DFT results

r²SCAN+rVV10 run on Ag3AsSe4 (space group P-43m), neutral Ag-on-As antisite, 32-atom cell finished: density of states N(E) averaged over approximately EF ± 0.4 eV = 0.500 states/eV per atom
r²SCAN+rVV10 run on CuMnBr₆ (space group C2/m, no. 12), substitutional bismuth on the copper site, substituted fraction x = 1/4 finished: density of states N(E) averaged over approximately EF ± 0.4 eV = 0.362 states/eV per atom, degree of spin polarisation around EF = 31.31 %, total spin magnetic moment of the cell = 16 μ_B, largest atomic spin magnetic moment = 3.597 μ_B
PBEsol run on TaNb₂AlB₈ (space group P6/mmm, no. 191), substitutional vanadium on the tantalum site, substituted fraction x = 1/4 finished: density of states N(E) averaged over approximately EF ± 0.4 eV = 0.264 states/eV per atom
r2SCAN run on CaY₈ (space group I4/mmm, no. 139), neutral vacancy on the yttrium sublattice (next to 2 Ca and 10 Y), supercell size: 27 atoms finished: density of states N(E) averaged over approximately EF ± 0.4 eV = 1.633 states/eV per atom
N12 run on Y₃PdIn₅ (space group P31m, no. 157), neutral interstitial indium, supercell size: 27 atoms (remark: doubtful: a label or description may not fit the structure that was computed) finished: density of states N(E) averaged over approximately EF ± 0.4 eV = 0.433 states/eV per atom
LDA run on NiAs-type aluminum phosphide (space group P6₃/mmc, no. 194) finished: density of states N(E) averaged over approximately EF ± 0.4 eV = 0.193 states/eV per atom
r2SCAN run on L11 PdAg (space group R-3m), Cu substituting for Pd, 1 in 16 finished: density of states N(E) averaged over approximately EF ± 0.4 eV = 0.411 states/eV per atom
PBEsol run on Y₆RhZn (space group C2/m, no. 12) finished: density of states N(E) averaged over approximately EF ± 0.4 eV = 1.219 states/eV per atom